Computed values

## La4RhO7 in C2/m, neutral O vacancy (site 3 of 4), 36-atom cell
r2SCAN meta-GGA results
density of electronic states g(E) within roughly 0.4 eV on either side of the Fermi level: 0.158 states/eV per atom

## ZrPdAl₅ in P4/mmm, #123
vdW-DF-cx results
density of electronic states g(E) within roughly 0.4 eV on either side of the Fermi level: 0.392 states/eV per atom

## TiNbMoAl in P4mm, #99, Al-site Hg (Hg_Al), 1/8 substitution
HISS results
density of electronic states g(E) within roughly 0.4 eV on either side of the Fermi level: 0.383 states/eV per atom

## V₄W₅ in I4/mmm, #139
TM results
density of electronic states g(E) within roughly 0.4 eV on either side of the Fermi level: 0.804 states/eV per atom

## WSn₃S₄Se₄ in R3m, #160, neutral S vacancy (V_S) (next to 3 Sn), supercell size: 48 atoms
MS-B86bl results
density of electronic states g(E) within roughly 0.4 eV on either side of the Fermi level: 0.263 states/eV per atom

## Sr2Ir3PtGa4 in P-4m2, Si substituting for Ga (site 1 of 3), 1 in 16
HSE12 results
density of electronic states g(E) within roughly 0.4 eV on either side of the Fermi level: 0.271 states/eV per atom

## α-Cr₅Al₈ in R3m, #160, Cr-site Fe (Fe_Cr) (next to 3 Al and 9 Cr), 1/10 substitution
HLE17 results
density of electronic states g(E) within roughly 0.4 eV on either side of the Fermi level: 0.611 states/eV per atom
spin polarisation in the vicinity of the Fermi level: 14.56 %
net spin magnetic moment per cell: 28.22 Bohr magnetons
largest single-site spin moment (m_max): 3.212 Bohr magnetons

## La₂Y₃ScTe₆ in P1̄, #2, neutral La vacancy (V_La), supercell size: 36 atoms
DFT-LDA results
density of electronic states g(E) within roughly 0.4 eV on either side of the Fermi level: 0.629 states/eV per atom

## Sn2Si6C5Ge3 in Pm, neutral Ge-on-Sn antisite (next to 3 C and 1 Ge), 32-atom cell
r2SCAN meta-GGA results
density of electronic states g(E) within roughly 0.4 eV on either side of the Fermi level: 0.152 states/eV per atom

## CoVS3 in P21/m
r²SCAN+rVV10 results
density of electronic states g(E) within roughly 0.4 eV on either side of the Fermi level: 0.451 states/eV per atom

## TaWSe₃Te in Imm2, #44, neutral Te on the Se site (Te_Se) (site 2 of 3), supercell size: 24 atoms
HSE03 results
density of electronic states g(E) within roughly 0.4 eV on either side of the Fermi level: 0.392 states/eV per atom

## Ti₅CuSb₃ in P6₃/mcm, #193
r²SCAN+SOC results
density of electronic states g(E) within roughly 0.4 eV on either side of the Fermi level: 0.675 states/eV per atom

## Ti₃B₄ in C2/m, #12, Ti-site Na (Na_Ti) (7-fold site), 1/15 substitution
HSE06 hybrid DFT results
density of electronic states g(E) within roughly 0.4 eV on either side of the Fermi level: 0.282 states/eV per atom

## D019 Ti₃In, Ti-site Sc (Sc_Ti), 1/18 substitution
r²SCAN+rVV10 results
density of electronic states g(E) within roughly 0.4 eV on either side of the Fermi level: 1.158 states/eV per atom

## VMo₂ in I4/mmm, #139, neutral interstitial C atom (Cᵢ), supercell size: 27 atoms
BEEF-vdW results
density of electronic states g(E) within roughly 0.4 eV on either side of the Fermi level: 0.596 states/eV per atom

## Rh₆PtGa in C2/m, #12, neutral Ga on the Pt site (Ga_Pt), supercell size: 32 atoms
vdW-DF3-opt2 results
density of electronic states g(E) within roughly 0.4 eV on either side of the Fermi level: 1.164 states/eV per atom

## delafossite PdCoO₂, Co-site Hf (Hf_Co), 1/7 substitution
PBEsol+U results
density of electronic states g(E) within roughly 0.4 eV on either side of the Fermi level: 0.339 states/eV per atom

## Au₇AgIn₆Sn₂ in Pmm2, #25
GGA-PBEsol results
density of electronic states g(E) within roughly 0.4 eV on either side of the Fermi level: 0.327 states/eV per atom

## Ta3Mo3S5NSe6, sheet, middle pair
HSE06 hybrid DFT results
remark: doubtful: the cells may differ in a second way, such as a distortion that only some of them made, so their differences needn't come from the stated change
density of electronic states g(E) within roughly 0.4 eV on either side of the Fermi level: 0.233 states/eV per atom

## V₅Au in Cmmm, #65, neutral Au vacancy (Vac_Au), supercell size: 24 atoms
HSE06 hybrid DFT results
density of electronic states g(E) within roughly 0.4 eV on either side of the Fermi level: 0.746 states/eV per atom

## RhAgTe₄ in P2/m, #10, Ag-site Cd (Cd_Ag), 1/4 substitution
HISS results
density of electronic states g(E) within roughly 0.4 eV on either side of the Fermi level: 0.254 states/eV per atom

## Ta3Nb5N8 in P-6m2, C substituting for N (site 1 of 4), 12.5% C
BEEF-vdW results
density of electronic states g(E) within roughly 0.4 eV on either side of the Fermi level: 0.241 states/eV per atom

## TiMoSeTe₃ in P3m1, #156, neutral Te vacancy (V_Te) (site 2 of 6), supercell size: 36 atoms
HSE12s results
remark: doubtful: the cell, or its vacuum, may be too small for this result
density of electronic states g(E) within roughly 0.4 eV on either side of the Fermi level: 0.154 states/eV per atom

## O3-LiTiS₂, S-site Br (Br_S), dopant: Br, 12.5%
GGA-PBEsol results
density of electronic states g(E) within roughly 0.4 eV on either side of the Fermi level: 0.529 states/eV per atom